Computed values

crystal; space group; method; remark; heat of formation [eV per atom]
Sn4Ge10SiC; P1; HSE06; doubtful: it includes the strain energy of another functional's geometry; 0.19